DFT (PBEsol) gives the point defect Bi_Ta in TaW2N3 (R32) (+2% biaxial strain in the (0001) plane, 1/4 doping) a mean density of states in a window of roughly ±0.4 eV centred on EF of 0.435 states/eV per atom.
DFT (PBEsol) gives Sn2Si (Imma) a mean density of states in a window of roughly ±0.4 eV centred on EF of 0.133 states/eV per atom.
DFT-LDA gives a neutral Ti-on-Hf antisite in Hf3TiN4 (Pm-3m) (32-atom cell) a mean density of states in a window of roughly ±0.4 eV centred on EF of 0.362 states/eV per atom.
DFT (PBE) gives the neutral point defect V_Ca in CaGa2Sb2 (R-3m) (cell size N_atoms = 35) a mean density of states in a window of roughly ±0.4 eV centred on EF of 0.170 states/eV per atom.
revPBE predicts that Ti2Ni2GeSi (Pmn21) has a mean density of states in a window of roughly ±0.4 eV centred on EF of 0.528 states/eV per atom.
RPBE gives a sheet of YCI a mean density of states in a window of roughly ±0.4 eV centred on EF of 0.264 states/eV per atom.
PBE+D3(BJ) gives Mg5Hg3 (P63/mcm) a mean density of states in a window of roughly ±0.4 eV centred on EF of 0.286 states/eV per atom.
r2SCAN meta-GGA predicts that the point defect Li_Ag in CuPt-type PtAg (x_Li = 25%) has a mean density of states in a window of roughly ±0.4 eV centred on EF of 0.385 states/eV per atom.
DFT (PBEsol) gives the point defect B_N in TiN (1 out of 16) a mean density of states in a window of roughly ±0.4 eV centred on EF of 0.392 states/eV per atom.
DFT (PBEsol) predicts that the neutral point defect C_i in WTi3C4 (R-3m) (cell size N_atoms = 32) has a mean density of states in a window of roughly ±0.4 eV centred on EF of 0.296 states/eV per atom.
TPSS predicts that the neutral point defect V_Hf in Hf2Zr2TiN5 (C2/m) (cell size N_atoms = 30) has a mean density of states in a window of roughly ±0.4 eV centred on EF of 0.263 states/eV per atom.
AM05 predicts that the neutral point defect V_Tc in ThTc2Si2 (I4/mmm) ((001) biaxial strain ε = +1.6% (indexed on the ordered crystal's axes), 25 atoms per cell) has a mean density of states in a window of roughly ±0.4 eV centred on EF of 0.846 states/eV per atom.